compound, space group, functional, largest altermagnetic splitting [eV], mean altermagnetic splitting [eV], lead of the best altermagnetic order over the best other [meV per magnetic atom]
CoOF, No. 4, r2SCAN+U, 0.18, 0.038, 7.2
Sr2CoGe2O7, No. 113, DFT-r2SCAN, 0.00, 0.000, 0.0
FeAsO3, Pnma, r2SCAN+U, 0.19, 0.028, 14.0